crystal, symmetry, system, experiment, functional, remark, E_form [eV/atom]
WC-type ZrTe, -, -, -, r2SCAN, -, -1.05
orthorhombic KAuS2, "Cmcm, orthorhombic", -, -, r2SCAN, -, -0.68
tetragonal ScMnSi, "P4/nmm, tetragonal", -, -, LDA, -, -0.64
alpha-AgSbS2, "C2/c, monoclinic", C2/c starting geometry, "AgSbS2 (phase not stated): formation enthalpy -103 kJ/mol (298 K, EMF)", r2SCAN, -, -0.27
trigonal PdNi2InSb, "P3m1, trigonal", -, -, RPA@r2SCAN, -, -0.26
tetragonal Ba3GaO4F, "I4/mcm, tetragonal", -, -, HSE06, -, -2.82
PdSi2, Pnnm, -, -, PET-MAD-S 1.6 (machine-learned potential), -, -0.16
monoclinic Co3AuIn5Sn3, "Cm, monoclinic", -, -, SevenNet-0 (machine-learned potential), -, -0.07
K2PdCd2Cl8, C2/m, -, -, r2SCAN, -, -1.47
Rb3NbTe4, I-43m, -, -, r2SCAN, -, -0.99
orthorhombic VW3, "Immm, orthorhombic", -, -, LDA, doubtful: it includes the strain energy of another functional's geometry, -0.06
rhombohedral Ca2TaZrO6, "R3, rhombohedral", -, -, MACE-MPA-0 (machine-learned potential), -, -3.19
rhombohedral Pb2Hg2S3Te, "R3m, rhombohedral", -, -, HSE06, -, -0.25
monoclinic CoIn4Ni8, "C2/m, monoclinic", -, -, MACE-MPA-0 (machine-learned potential), -, 0.01
monoclinic Zr3Te2Se, "C2/m, monoclinic", -, -, BEEF-vdW, -, -0.95
TaVGe, P-62m, -, -, PBEsol, -, -0.39
CrB-type YGe, Cmcm, -, -, LDA, -, -1.00
tetragonal VRhAu, "I4mm, tetragonal", -, -, RPA@r2SCAN, -, -0.20
hexagonal Ta4CdC2As, "P-6m2, hexagonal", -, -, r2SCAN, -, -0.52
tetragonal SrCaNb2O6, "P4/mmm, tetragonal", -, -, LDA, doubtful: it includes the strain energy of another functional's geometry, -3.30
orthorhombic LaInOSe2, "Aem2, orthorhombic", -, -, PBEsol, -, -1.84
tetragonal Ca3HfZrO7, "I4mm, tetragonal", -, -, r2SCAN, -, -3.47
trigonal TiReS4, "P-3m1, trigonal", -, -, LDA, doubtful: it includes the strain energy of another functional's geometry, -0.89
TbPtAs, F-43m, -, -, PBEsol, -, -1.08